Simulation summary

Y6TaNbO14 (space group C2/m)
functional: PBE
D_calc: 5.812 g/cc
mean nearest-neighbor separation: 2.102 Å
lattice constant a: 10.54 Å
length of lattice vector b: 7.447 Å
lattice parameter c: 7.509 Å
conventional-cell β: 90.02 deg

Al₂Ga₃In₅Sb₁₀ (space group Pm)
functional: r2SCAN
D_calc: 5.321 g/cc
mean nearest-neighbor separation: 2.716 Å
lattice constant a: 7.779 Å
length of lattice vector b: 4.503 Å
lattice parameter c: 18.49 Å
conventional-cell β: 98.12 deg

Li4ZnCd3As4 (space group P-43m)
functional: PBE
D_calc: 4.992 g/cc
mean nearest-neighbor separation: 2.669 Å
lattice constant a: 6.239 Å
average nearest-neighbor distance around Cd (CN = 4): 2.736 Å
average nearest-neighbor distance around Zn (CN = 4): 2.602 Å

Li₄S₃Se (space group P3m1)
functional: r2SCAN
D_calc: 2.478 g/cc
mean nearest-neighbor separation: 2.406 Å
lattice constant a: 4.015 Å
lattice parameter c: 9.740 Å
average S nearest-neighbor distance: 2.189 Å
average Se nearest-neighbor distance: 2.287 Å

Ge8S4Te3Se (space group Cm)
functional: rev-vdW-DF2
D_calc: 5.041 g/cc
mean nearest-neighbor separation: 2.517 Å
lattice constant a: 8.936 Å
length of lattice vector b: 7.822 Å
lattice parameter c: 11.90 Å
conventional-cell β: 111.9 deg

Br₂H₄MnO₂ (space group C2/m)
functional: r2SCAN
remark: not the ground state
D_calc: 3.148 g/cc
mean nearest-neighbor separation: 1.411 Å
lattice constant a: 7.769 Å
length of lattice vector b: 8.879 Å
lattice parameter c: 3.885 Å
conventional-cell β: 99.18 deg
experimental value: density = 3.102 g/cm³ (single crystal, 298 K, X-ray density, X-ray Weissenberg)

B₄ScY (space group Immm)
functional: PBEsol
D_calc: 4.507 g/cc
mean nearest-neighbor separation: 2.095 Å
lattice constant a: 3.201 Å
length of lattice vector b: 5.545 Å
lattice parameter c: 7.351 Å
average nearest-neighbor distance around Sc (CN = 12): 2.603 Å

MnBiRu2O6 (space group R3)
functional: PBEsol
D_calc: 8.280 g/cc
mean nearest-neighbor separation: 2.004 Å
lattice constant a: 5.258 Å
lattice parameter c: 14.12 Å
average nearest-neighbor distance around Ru (CN = 3): 2.029 Å